Calculated properties

Cu$_3$KSe$_2$ [#12] was studied in r2SCAN + spin-orbit coupling (remark: The undoped crystal's own electrons and holes change the coefficient by 10 μV/K or more up to 10¹⁹ per cm³ at 600 K and up to 10²⁰ at 900 K, and the second set's often at heavier doping and lower temperature too. Those values, of which some even have their sign reversed, hang on the gap, and on giving electrons and holes the same relaxation time. r2SCAN usually makes a gap too narrow. HSE06 gives these bands a gap of 1.02 eV), where its undoped conductivity over relaxation time (300 K) equals 0.0017 ×10¹⁸ per Ω m s, its undoped conductivity over relaxation time (600 K) equals 0.16 ×10¹⁸ per Ω m s and its undoped conductivity over relaxation time (900 K) equals 0.90 ×10¹⁸ per Ω m s.
Within r2SCAN + spin-orbit coupling, Sn$_2$Al$_2$Sr$_3$ [#71] (remark: The undoped crystal's own electrons and holes change the coefficient by 10 μV/K or more up to 10²¹ per cm³ at 300 K, up to 10²¹ at 600 K and up to 10²¹ at 900 K, and the second set's often at heavier doping and lower temperature too. Those values, of which some even have their sign reversed, hang on the overlap, and on giving electrons and holes the same relaxation time. r2SCAN can close a real gap. HSE06 gives these bands no gap) is found to have a undoped conductivity over relaxation time (300 K) of 110 ×10¹⁸ per Ω m s, a undoped conductivity over relaxation time (600 K) of 110 ×10¹⁸ per Ω m s and a undoped conductivity over relaxation time (900 K) of 110 ×10¹⁸ per Ω m s.
BeHg$_3$Se$_4$ [#121] was studied in r2SCAN + spin-orbit coupling (remark: The undoped crystal's own electrons and holes change the coefficient by 10 μV/K or more up to 10¹⁹ per cm³ at 600 K and up to 10¹⁹ at 900 K, and the second set's often at heavier doping and lower temperature too. Those values, of which some even have their sign reversed, hang on the gap, and on giving electrons and holes the same relaxation time. r2SCAN usually makes a gap too narrow. HSE06 gives these bands a gap of 0.71 eV), where its undoped conductivity over relaxation time (a, 300 K) equals 0.0096 ×10¹⁸ per Ω m s, its undoped conductivity over relaxation time (a, 600 K) equals 0.28 ×10¹⁸ per Ω m s, its undoped conductivity over relaxation time (a, 900 K) equals 1.0 ×10¹⁸ per Ω m s, its undoped conductivity over relaxation time (c, 300 K) equals 0.0068 ×10¹⁸ per Ω m s, its undoped conductivity over relaxation time (c, 600 K) equals 0.21 ×10¹⁸ per Ω m s and its undoped conductivity over relaxation time (c, 900 K) equals 0.80 ×10¹⁸ per Ω m s.
Within r2SCAN + spin-orbit coupling, NaCl-type ScP (remark: The undoped crystal's own electrons and holes change the coefficient by 10 μV/K or more up to 10²¹ per cm³ at 300 K, up to 10²¹ at 600 K and up to 10²¹ at 900 K, and the second set's often at heavier doping and lower temperature too. Those values, of which some even have their sign reversed, hang on the overlap, and on giving electrons and holes the same relaxation time. r2SCAN can close a real gap. HSE06 gives these bands no gap) is found to have a undoped conductivity over relaxation time (300 K) of 150 ×10¹⁸ per Ω m s, a undoped conductivity over relaxation time (600 K) of 150 ×10¹⁸ per Ω m s and a undoped conductivity over relaxation time (900 K) of 150 ×10¹⁸ per Ω m s.